First-principles data

We ran r2SCAN on Ga<sub>3</sub>Pd<sub>2</sub>Y (No. 191) and found that its modulus of elasticity in shear is 61.3 GPa, its modulus of elasticity is 158 GPa, its Poisson's ratio ν is 0.29, its density is 8.19 g/cm³, its hydrostatic bulk modulus is 123 GPa and its elastic anisotropy index Aᵁ is 0.06.